First-principles data

crystal, space group, case, method, remark, result
Ta, Im-3m, "randomly placed Sb atoms on Ta sites, 3.0 per 100 lattice sites", r2SCAN on PBEsol geometries, -, density of states at the Fermi level 1.1 states/(eV atom)
"clean C(100)-(2×1) surface of diamond, with symmetric dimers, after uptake of 15.8 Cl atoms/nm²", -, 1.01 nm² surface cell, HSE06//r2SCAN+rVV10, "a rebuilt layer, which a real surface needn't reach; r2SCAN+rVV10 missed its lab check on level shifts; r2SCAN+rVV10's magnetism here may be an artefact", shift of the vacuum level from the unmodified surface (against the potential deep in the slab) 0.30 eV
the reaction SiH2I2* → SiH2I* + I* on Si-terminated NbSi2(10-12) precovered with 3.9 N(CH3)2 per nm², -, 1.53 nm² cell, harmonic transition-state theory on rev-vdW-DF2, "this method missed its lab check on clean surfaces' barriers; an adsorbed state may be short-lived; it may split as it lands; the layer rearranges into a higher form than its reference, and a lower one may exist; only an estimate, as no saddle converged", log10 of the forward rate constant in s⁻¹ (200 °C) 4.6; log10 of the forward rate constant in s⁻¹ (300 °C) 6.0; log10 of the forward rate constant in s⁻¹ (400 °C) 6.9
corundum (aluminum(III) oxide), -, "Ge–Ge complex (Ge_Al–Ge_Al), lowest-energy configuration for each charge state", r2SCAN, the pair may not be bound; its two charges lie on unlike sites or axes; not checked against measurements, transition level above valence band (+2/0) 4.27 eV; pressure coefficient of the transition level's height above the valence band (+2/0) 27 meV/GPa; pressure coefficient of the transition level's depth below the conduction band (+2/0) 23 meV/GPa
an extra Ni atom in amorphous La2Si2O7, -, mean over cells' lowest sites, PBEsol on r2SCAN geometries, not checked against measurements; a learned potential made the glass; an electronic state is unsure, transition level above valence band (+3/+2) 0.46 eV; transition level above valence band (+2/+1) 1.70 eV
0.9 Cl atoms nm⁻² on initially bare CoSi2(111) ending in a Si-Co-Si trilayer, -, "reaction Cl(g) → Cl(surface), 1.10 nm² surface cell", rev-vdW-DF2//r2SCAN+rVV10, not checked against measurements, mean reaction energy (from zero up to this coverage) -3.26 eV
β-gallium sesquioxide, C2/m, "Ir replacing Ga (Ir_Ga), charge +2, spin 1, on the Ga site with 6 O at a mean 2.00 Å, about Cs symmetry, nucleus: Ga with 4 O at 1.82 to 1.90 Å, 3.41 Å from the atom with the most spin, mean of 2 alike", HSE06, the isotropic part lacks core polarization, isotropic ⁶⁹Ga hyperfine coupling a -7.79 MHz; axial ⁶⁹Ga hyperfine coupling b (A∥ = a + 2b) 0.85 MHz
4H-carborundum, P6_3mc, "N–Be complex (N_C–Be_Si), 4H polytype, charge 0, spin 1/2, on the hexagonal site of C and the hexagonal site of Si, about Cs symmetry, nucleus: N with 3 Si at 1.85 Å and 1 Be at 1.89 Å, part of the defect, 3.25 Å from the atom with the most spin", r2SCAN on HSE06 geometries, in a test radical the isotropic part was over 25% off the all-electron value, isotropic ¹⁴N hyperfine coupling a 0.77 MHz; axial ¹⁴N hyperfine coupling b (A∥ = a + 2b) 0.59 MHz
aluminium nitride, -, "H–Be complex (H_i–Be_Al), charge -1, spin 1/2, about Cs symmetry, nucleus: Al with 4 N at 1.87 to 1.91 Å, 3.86 Å from the atom with the most spin, mean of 2 alike", DD-PBE0 on HSE06 geometries, this charge is never the stable one, quadrupole coupling eQVzz/h of ²⁷Al -3.34 MHz; net spin on the atom (in its Voronoi cell) 0.016 electrons
"O_i defect in amorphous In-Ga-Zn oxide, cation ratio In:Ga:Zn = 2:1:1", -, "where, in charge state 0, a peroxide bond joins an O lying 2.01 Å from Ga and 2.18 Å from In to an O lying 2.20, 2.21 and 2.60 Å from three In atoms, EF at the conduction band bottom, referenced to half the energy of O2", HSE06, "a learned potential made the glass; not checked against measurements, and a related check on crystals missed; one site in one model; includes a lasting rearrangement of the glass", formation energy (charge -2) -0.70 eV
hexagonal lanthanum sesquioxide, P-3m1, "H–Ge complex (H_i–Ge_La), defect charge of +2", r2SCAN, such values missed their lab check, initial-state O 1s binding-energy shift from the perfect crystal (one atom 3.6 Å from the defect's centre) 0.15 eV; initial-state O 1s binding-energy shift from the perfect crystal (one atom 3.7 Å from the defect's centre) 0.20 eV
gas-phase reaction TaF5(AsH3) → TaF5 + AsH3, -, -, a collision-limit estimate on ωB97M-V//PBE0-D3(BJ), not checked against measurements; at the collision or kT/h limit, log10 of an upper bound on the high-pressure rate constant in s⁻¹ (300 °C) 13.1
c-diindium trioxide, -, "Ag replacing In (Ag_In), charge state -1, total spin 1/2, In site with CN = 6 (avg. In–O 2.19 Å), point group ≈ C2", r2SCAN on HSE06 geometries, -, net spin on all the Ag atoms 0.47 electrons; net spin on all the In atoms 0.00 electrons; net spin on all the O atoms 0.54 electrons
Ir(111) with a quarter monolayer of O adsorbed at fcc hollows in a (2×2) pattern, -, "Cl atom (in Cl3MoO; bonded to Mo; one of 2 alike) of reacted MoOCl4 (split into Cl3MoO (on Ir and O) and Cl (on Ir)), adsorbed at an areal density of 0.98/nm²", RPBE ΔSCF on r2SCAN+rVV10 geometries, "its lab check passed, but had no case like this; other products may be lower", "core-level Cl 2p3/2 binding energy (from the Fermi level, calibrated to one measured line) 197.89 eV"
perovskite CaTiO3 with 1 La and 1 K for Ca per 8 formula units, -, "lowest arrangement found, stress-free, space group R3, pseudocubic axes a ≤ b ≤ c", PBEsol on r2SCAN+rVV10 geometries, not checked against measurements, mean Born effective charge of Ca along a 2.54 e; mean Born effective charge of Ca along b 2.54 e; mean Born effective charge of Ca along c 2.54 e; mean Born effective charge of La along a 4.14 e; mean Born effective charge of La along b 4.14 e; mean Born effective charge of La along c 4.14 e
(101) face of alpha-cristobalite SiO2 carrying 4.9 hydroxyls per square nanometre as single silanols, -, "N atom (in a molecule with no bond to the surface; bonded to H, N and C; accepting an H bond from O) of intact adsorbed tBuNHNH2, adsorbed at an areal density of 0.61/nm²", r2SCAN ΔSCF on r2SCAN+rVV10 geometries, not checked against measurements, "core-level N 1s binding-energy shift (relative to N bonded to H, N and C in gaseous tBuNHNH2) 0.93 eV; initial-state part of the N 1s shift (relative to N bonded to H, N and C in gaseous tBuNHNH2) 1.79 eV; final-state (screening) part of the N 1s shift (relative to N bonded to H, N and C in gaseous tBuNHNH2) -0.86 eV"